Compound & Symmetry & Method & Magnetisation [T] & Spin polarisation at Fermi level [%] \\
\hline
Nb4VSn2 & R-3m, rhombohedral & DFT (r2SCAN) & 0.12 & 38 \\
V2Fe & P-3m1, trigonal & DFT (r2SCAN) & 0.18 & 36 \\
Ba2NiTaO6 & Fm-3m, cubic & r2SCAN+U & 0.089 & 100 \\
Ni4Pt4Cu5 & I4/m, tetragonal & DFT (r2SCAN) & 0.29 & -67 \\
Cs3EuP2S8 & P2_1, monoclinic & r2SCAN+rVV10 & 0.17 & 86 \\
Tl3NpI8 & C222, orthorhombic & r2SCAN+U & 0.061 & 0.0 \\
TiPdP & P-62m & DFT (r2SCAN) & 0.17 & 32 \\
Cr2NiPt5 & Pbam & DFT (r2SCAN) & 0.48 & 69 \\